First-principles data

- Al3InC2O2 in P3m1: PBEsol ΔH_f -0.8 eV/atom
- ZrAs2 in Pnma: PET-OMat-S (machine-learned potential) ΔH_f -0.8 eV/atom